DFT results

crystal	space group	observed	method	formation energy [eV per atom]
tricopper arsenide (Cu3As)	Pm-3m	Cu3As (phase not stated): formation enthalpy = -2.8 kcal/mol (298 K)	r2SCAN	0.04